## In2GaTe2Se (I4mm), (100) surface, 6.3 Å film
HISS results
calculated electronic band gap: 0.0 eV

## Sn$_4$SbP$_2$ (R-3m, no. 166)
optB88-vdW results
calculated electronic band gap: 0.0 eV

## PtPd$_3$Se$_8$ (C2/m, no. 12), nanosheet, 1 layer
mBEEF results
calculated electronic band gap: 0.9 eV

## GaAlNAs (100) surface (Pmn2$_1$, no. 31), 6.9 Å film
HSE06 results
calculated electronic band gap: 2.1 eV

## AuPd2InSn2 (P-3m1)
r2SCAN results
calculated electronic band gap: 0.0 eV

## Au$_3$TaSe$_4$ (P-43m, no. 215)
HSE06 results
calculated electronic band gap: 1.2 eV

## Ag$_3$Cu$_2$ (P4/nmm, no. 129)
HSE06 results
calculated electronic band gap: 0.0 eV

## HBiSe$_2$O$_6$ (Cc, no. 9), nanosheet, 2 layers
HSEsol+SOC results
calculated electronic band gap: 4.0 eV

## Cd$_3$Hg$_2$STe$_4$ (11-20) surface (R3m, no. 160), 4.5 Å film
HSE06 results
calculated electronic band gap: 2.5 eV

## SnGeO$_4$ (Pmmm, no. 47)
HSE06 results
calculated electronic band gap: 2.8 eV

## SrMgPd$_4$Sn$_2$ (11-20) surface (R-3m, no. 166), 9.0 Å film
HSE06 results
calculated electronic band gap: 0.0 eV

## Ti$_2$RuRh (Fm-3m, no. 225)
HSE06 results
calculated electronic band gap: 0.0 eV

## NaLiSeO$_4$ (I-4, no. 82)
HSE06 results
calculated electronic band gap: 6.2 eV

## SrCa$_2$Al (110) surface (P4/mmm, no. 123), 5.3 Å film
HSE06 results
calculated electronic band gap: 0.0 eV

## CuIn3 (P21/m), (110) surface, 10.6 Å film
r2SCAN+D4 results
calculated electronic band gap: 0.0 eV

## In4AlAs5 (I-4), (100) surface, 9.5 Å film
N12-SX results
calculated electronic band gap: 1.4 eV